DFT results

At the optB88-vdW on rev-vdW-DF2 geometries level, an ordered monolayer of the phosphonic acid C18H39O3P (R-PO(OH)2 → RPO3H* + ½ H2, R = octadecyl) on unmodified ZrN (100) surface (4.77 molecules per nm², 1 per cell) (remark: this kind of calculation missed its lab check; such changes were mostly too negative; noisy by about 0.05 eV) shows an overlayer-induced change in work function ΔW of 0.21 eV.
According to rev-vdW-DF2, an ordered monolayer of the carboxylic acid C12H22O2 (R-COOH → RCOO* + ½ H2, R = undec-10-enyl) on bare Mo(110) (3.58 molecules per nm², 1 per cell) (remark: this kind of calculation missed its lab check; such changes were mostly too negative; a carboxylate has bent over, and binds through its carbon too) has an overlayer-induced change in work function ΔW of -0.60 eV.
At the r2SCAN+rVV10 on rev-vdW-DF2 geometries level, an ordered monolayer of the amine C10H6F17N (R-NH2 → RNH2*, R = 1H,1H,2H,2H-perfluorodecyl) on pristine α-Al2O3(1-102) (2.05 molecules per nm², 1 per cell) (remark: this kind of calculation missed its lab check; such changes were mostly too negative) shows a coating-induced work function change Δφ from the vacuum level shift under flat-band conditions of -0.73 eV.
At the r2SCAN+rVV10 on rev-vdW-DF2 geometries level, an ordered monolayer of C6H6O (R-OH → RO* + ½ H2, R = phenyl) on clean W(110) (4.72 molecules per nm², 2 per cell) (remark: this kind of calculation missed its lab check; such changes were mostly too negative; a ring has leant over, and binds through its carbons) shows an overlayer-induced change in work function ΔW of -1.30 eV.
At the BEEF-vdW on rev-vdW-DF2 geometries level, an ordered monolayer of the sulfonic acid C18H38O3S (R-SO3H → RSO3* + H*, R = octadecyl, H* on a surface anion) on unmodified MgO (100) surface (4.55 molecules per nm², 2 per cell) (remark: this kind of calculation missed its lab check; such changes were mostly too negative) shows a coating-induced work function change Δφ from the vacuum level shift under flat-band conditions of 1.42 eV.
According to rev-vdW-DF2, an ordered monolayer of the alkyne C12H5F17 (R-C≡CH → RCC* + ½ H2, R = 1H,1H,2H,2H-perfluorodecyl) on bare Ni(111) (2.4 molecules per nm², 1 per cell) (remark: this kind of calculation missed its lab check; such changes were mostly too negative) has an overlayer-induced change in work function ΔW of -0.81 eV.
At the optB88-vdW on rev-vdW-DF2 geometries level, an ordered monolayer of the alcohol C4H10O (R-OH → RO* + ½ H2, R = butyl) on clean Rh(111) (5.36 molecules per nm², 1 per cell) (remark: this kind of calculation missed its lab check; such changes were mostly too negative; noisy by about 0.05 eV) shows an overlayer-induced change in work function ΔW of -1.60 eV.
According to r2SCAN+rVV10 on rev-vdW-DF2 geometries, an ordered monolayer of the phosphonic acid C18H39O3P (R-PO(OH)2 → RPO3H* + ½ H2, R = octadecyl) on clean Co(0001) (3.17 molecules per nm², 1 per cell) (remark: this kind of calculation missed its lab check; such changes were mostly too negative) has an overlayer-induced change in work function ΔW of -1.17 eV.